Computed values

| Formula | Space group | System | Functional | Remark | Result | lab value |
|---|---|---|---|---|---|---|
| Zn3Cd3SSe5 | P3m1 | - | r2SCAN meta-GGA | - | mh* (harmonic average over directions) 0.376 m_e | - |
| tetragonal SrSnO3 | I4/mcm | at 3 GPa | r2SCAN meta-GGA | doubtful | mh* (harmonic average over directions) 1.813 m_e | - |
| orthorhombic AgC2N3 (silver dicyanamide) | Pnma | under biaxial strain of -1.5% in the (001) plane | r2SCAN meta-GGA | - | mh* (harmonic average over directions) 1.261 m_e; E(ε) − E(0) 0.827 meV per atom; half-trace of the in-plane stress tensor (compression negative) -0.402 GPa | - |
| orthorhombic C4H12Si | Pnma | at 6 GPa | rVV10 | - | mh* (harmonic average over directions) 1.390 m_e | - |
| cubic PbCs2F6 | Fm-3m | - | r2SCAN meta-GGA | doubtful | mh* (harmonic average over directions) 6.443 m_e | - |
| monoclinic C5H5ClISb | P21/m | - | DFT-LDA | - | mh* (harmonic average over directions) 0.960 m_e | - |
| rhombohedral BiScS3 | R3c | under biaxial strain of -2% in the (0001) plane | vdW-DF2 | - | mh* (harmonic average over directions) 1.009 m_e | - |
| monoclinic C12H14N2O2Se4 | P21/c | - | DFT-LDA | doubtful | mh* (harmonic average over directions) 3.797 m_e | - |
| rhombohedral Al2Ga3InN6 | R3 | under biaxial strain of -2% in the (11-20) plane | r2SCAN meta-GGA | - | mh* (harmonic average over directions) 0.618 m_e; E(ε) − E(0) 11.50 meV per atom; half-trace of the in-plane stress tensor (compression negative) -7.789 GPa | - |
| Ca6SO2Cl6 | P-31m | - | vdW-DF-cx | - | mh* (harmonic average over directions) 1.157 m_e | - |
| tetragonal CSe2 (carbon diselenide) | P42/mnm | at 1.5 GPa | r2SCAN+D3(BJ) | doubtful | mh* (harmonic average over directions) 0.651 m_e | - |
| SrPbCl6 | R-3m | - | DFT-LDA | doubtful | mh* (harmonic average over directions) 2.896 m_e | - |
| KHF2 | P63/mmc | - | GGA-PBEsol | doubtful | mh* (harmonic average over directions) 5.204 m_e | - |
| Cs2YScSe4 | P-3m1 | - | r2SCAN meta-GGA | - | mh* (harmonic average over directions) 0.570 m_e; Voigt–Reuss–Hill shear modulus 23.87 GPa; isotropic Young's modulus in the Voigt–Reuss–Hill (VRH) scheme 59.72 GPa; elastic tensor component C11 69.64 GPa; elastic tensor component C12 24.59 GPa | - |
| As5P | - | sheet, +1.5% biaxial strain in its plane | DFT-LDA | - | mh* (harmonic average over directions) 0.097 m_e | - |
| hexagonal diamond silicon | - | shear strain of +1.5% between the [0001] and [1-100] directions | GGA-PBEsol | doubtful: the gap is so narrow that the bands may be inverted | mh* (harmonic average over directions) 0.261 m_e | unstrained Si (Fd-3m): hole mass = 0.49 m_e (300 K) |
| tetragonal NbCs3O8 | I-42m | cell parameters taken from Rb3NbO8 | HSE06 hybrid DFT | doubtful | mh* (harmonic average over directions) 3.267 m_e | - |
| monoclinic CaSr2Ba3O6 | C2 | - | rMS-RPBEl | - | mh* (harmonic average over directions) 2.209 m_e | - |
| tetragonal NaK2GeOF5 | I4mm | - | r2SCAN meta-GGA | - | mh* (harmonic average over directions) 2.584 m_e | - |
| triclinic C30H36Br2N2O4 | P-1 | at 0.5 GPa | vdW-DF2 | doubtful | mh* (harmonic average over directions) 3.076 m_e | - |
| rhombohedral TiSi4C5 | R3m | +2% uniaxial deformation along [1-100], cell otherwise fixed | GGA-PBEsol | - | mh* (harmonic average over directions) 0.854 m_e; E(ε) − E(0) 5.558 meV per atom; uniaxial stress (+ tensile, − compressive) 8.191 GPa | - |
| Th3P4-type hafnium(IV) nitride | - | - | GGA-PBEsol | - | mh* (harmonic average over directions) 0.583 m_e | - |
| C4H10Br2CuN10 | P-1 | at 2 GPa | r2SCAN+D3(BJ) | doubtful | mh* (harmonic average over directions) 2.699 m_e | - |
| orthorhombic CO2 (carbon dioxide) | Pbcn | -2.25% biaxial strain in (100), no Poisson relaxation | r2SCAN+D3(BJ) | - | mh* (harmonic average over directions) 2.885 m_e; E(ε) − E(0) 1.090 meV per atom; half-trace of the in-plane stress tensor (compression negative) -0.596 GPa | - |